First-principles data

crystal & space group & case & method & remark & result & measured \\
\hline
monoclinic CsAgAu$_2$Se$_2$ & C2/c & - & MS0 & doubtful: it includes the strain energy of another functional's geometry & ΔH$_f$ -0.5 eV per atom & - \\
SnO & Pca21 & +3% uniaxial strain along [100] & r²SCAN+rVV10 & - & strong-absorption edge at α = 10 × 10⁴ cm⁻¹ 2.964 eV; reflectance at 589 nm 23.46 %; refractive index at 589 nm 2.877; extinction coefficient at 589 nm 0.066; refractive index at 193 nm 1.546; extinction coefficient at 193 nm 1.221 & unstrained SnO (P4/nmm): refractive index = 2.78 (at 589 nm) \\
C5RuSe5 & C2/c & - & HSE06 & - & calculated lowest direct bandgap 1.877 eV; m$_h$* (harmonic average over directions) 0.997 mₑ & - \\
orthorhombic KHg$_2$Cl$_5$ & Immm & - & PBEsol & without LO-TO splitting & highest phonon wavenumber at q = 0 (without LO–TO splitting) 252 cm⁻¹ & - \\
rhombohedral Hg$_2$Zn$_3$S$_5$ & R3m & -3% uniaxial strain parallel to [1-100] & Stillinger-Weber (force field) & - & V/N 22 Å³/atom & - \\
monoclinic CuGaTe$_2$ & Pm & (001)-plane biaxial strain: -1.6% & r²SCAN+D3(BJ) & - & a 4.082 Å; lattice parameter b 4.054 Å; cell length c 6.186 Å; density ρ 6.304 g cm⁻³; mean NN distance 2.623 Å; shortest Ga–X distance (X in the first shell) 2.617 Å & unstrained CuGaTe2 (chalcopyrite, I-42d): density = 5.87 g/cm³ \\
tetragonal HfPtO$_4$ & I4$_1$md & - & r2SCAN & - & m$_h$* (harmonic average over directions) 1.603 mₑ & - \\
orthorhombic CuCo$_5$ & Cmmm & - & LDA & - & magnetic moment per atom 1.3 Bohr magnetons per atom & - \\
monoclinic PdSnSe$_4$ & P2$_1$/c & - & LDA & - & V/N 23 Å³/atom & - \\
orthorhombic CuInSnTe$_4$ & Imma & - & r2SCAN & - & calculated band gap 0.0 eV & - \\
orthorhombic AuSn$_2$Te$_3$ & Immm & - & r2SCAN & - & V/N 29 Å³/atom & - \\
tetragonal MgPd$_5$Al$_2$ & I4/mmm & - & HSE06 & - & calculated band gap 0.0 eV & - \\